Computed values

the gas-phase abstraction GeCl2 + GeH3 → GeCl + GeH3Cl by PBE0-D3(BJ)//ωB97X-D3(BJ) => ΔH<sub>rxn</sub> at 298 K 0.6 kJ mol⁻¹
gas-phase protolysis TaH2Cp2Cl + HCl → TaHCp2Cl2 + H2 by PW6B95-D3(BJ)//ωB97X-D3(BJ) (remark: the same calculation in ωB97M-V missed its lab check on transition metals' reaction enthalpies) => ΔH<sub>rxn</sub> at 298 K -83.1 kJ mol⁻¹
gas-phase ligand exchange ScCp3 + AlCl3 → ScCp2Cl + AlCpCl2 by r2SCAN-D4//ωB97X-D3(BJ) (remark: not checked against measurements) => ΔH<sub>rxn</sub> at 298 K -45.5 kJ mol⁻¹
the gas-phase oxidative addition Rh(CH2CHCH2)(CO) + GeH4 → RhH(CH2CHCH2)(GeH3)(CO) by PBE0-D3(BJ)//ωB97X-D3(BJ) (remark: the same calculation in ωB97M-V missed its lab check on transition metals' reaction enthalpies; the bond is only partly broken in the product) => ΔH<sub>rxn</sub> at 298 K -127.8 kJ mol⁻¹